Simulation summary

[LAK] Ge2 N4 Si1 in R3m, rhombohedral, neutral Si vacancy defect (4-fold site), 28-atom simulation cell, with respect to the elemental phases (remark: doubtful: it includes the strain energy of another functional's geometry): defect formation energy = 9.3 eV
[DFT (PBE)] LiCl in P63mc, (10-10) surface, 6.8 Å film: surface energy σ = 0.2 J/m2
[DFT (PBEsol)] La1 Mn2 Si2 in I4/mmm, tetragonal: calculated energy band gap = 0.0 eV
[DFT (PBEsol)] Ti2WAl9 in P4/mmm, neutral Al vacancy (site 1 of 4), 24-atom cell: average displacement of first-nearest-neighbor atoms away from the defect site = -0.036 angstrom, largest displacement of a host atom = 0.059 angstrom